a-SiO<sub>2</sub> functionalized with OH at 4.1 groups/nm², Si atom (in C5H13O2Si; bonded to 2 O and C, and to O of the surface) of the adsorbed product of the step O-H* + Si(nPr)(OMe)3 → O-Si(nPr)(OMe)2* + MeOH, surface concentration Γ = 0.69 nm⁻²
functional: PBEsol ΔSCF on r2SCAN+rVV10 geometries
remark: not checked against measurements; one small patch, and a learned potential made the glass; the surface is metastable, as it has a lower form; the product may have lower forms
core-level Si 2p3/2 binding-energy shift (relative to Si bonded to 3 O and C in gaseous Si(nPr)(OMe)3): 0.91 eV